Formula  Symmetry  Method  Result
Ca3C3Se  Cmmm, no. 65  r2SCAN  main component Vzz of the EFG tensor at Se -6.90 ×10²¹ V/m²; asymmetry parameter of the electric field gradient at Se 0.15
Y2CSb  P63/mmc  r2SCAN  main component Vzz of the EFG tensor at Y 0.99 ×10²¹ V/m²; asymmetry parameter of the electric field gradient at Y 0.00; main component Vzz of the EFG tensor at C 0.31 ×10²¹ V/m²; asymmetry parameter of the electric field gradient at C 0.00; main component Vzz of the EFG tensor at Sb -32.5 ×10²¹ V/m²; asymmetry parameter of the electric field gradient at Sb 0.00
LuCuS2  Pnma  r2SCAN  main component Vzz of the EFG tensor at Lu -2.01 ×10²¹ V/m²; asymmetry parameter of the electric field gradient at Lu 0.87; size of the Lu NMR quadrupolar coupling CQ 169 MHz; highest NQR transition frequency for Lu 33.4 MHz; main component Vzz of the EFG tensor at Cu -3.24 ×10²¹ V/m²; asymmetry parameter of the electric field gradient at Cu 0.18
LaYCu2O2S2  P4mm, no. 99  r2SCAN  main component Vzz of the EFG tensor at Cu -1.08 ×10²¹ V/m²; asymmetry parameter of the electric field gradient at Cu 0.36; size of the Cu NMR quadrupolar coupling CQ 5.72 MHz; highest NQR transition frequency for Cu 2.92 MHz; main component Vzz of the EFG tensor at O -1.48 ×10²¹ V/m²; asymmetry parameter of the electric field gradient at O 0.38
CuMgMn3O8  C2/m, no. 12  r2SCAN+U  main component Vzz of the EFG tensor at Cu -18.8 ×10²¹ V/m²; asymmetry parameter of the electric field gradient at Cu 0.12; size of the Cu NMR quadrupolar coupling CQ 100 MHz; highest NQR transition frequency for Cu 50.1 MHz; main component Vzz of the EFG tensor at Mg -1.77 ×10²¹ V/m²; asymmetry parameter of the electric field gradient at Mg 0.30
BaTl2Sb  P4mm  r2SCAN+rVV10  main component Vzz of the EFG tensor at Sb 6.85 ×10²¹ V/m²; asymmetry parameter of the electric field gradient at Sb 0.00; size of the Sb NMR quadrupolar coupling CQ 89.9 MHz; highest NQR transition frequency for Sb 27.0 MHz
Sc5Sn2Bi  I4/mcm, no. 140  r2SCAN  main component Vzz of the EFG tensor at Sn 10.6 ×10²¹ V/m²; asymmetry parameter of the electric field gradient at Sn 0.58; main component Vzz of the EFG tensor at Bi 1.70 ×10²¹ V/m²; asymmetry parameter of the electric field gradient at Bi 0.00; size of the Bi NMR quadrupolar coupling CQ 17.4 MHz; highest NQR transition frequency for Bi 2.89 MHz
Ba(OH)At  Pnma, no. 62  r2SCAN+rVV10  main component Vzz of the EFG tensor at At -4.90 ×10²¹ V/m²; asymmetry parameter of the electric field gradient at At 0.43